crystal & symmetry & system & theory & average DOS within approximately ±0.2 eV of the Fermi level [states/eV per atom] & spin polarisation near the Fermi level [%] & maximum spin magnetic moment on a single atom [Bohr magnetons] \\
\hline
CoNi$_{3}$B$_{2}$(110) surface & No. 42 & 7.3 Å film & GGA-PBEsol & 0.943 & -33.31 & 1.097 \\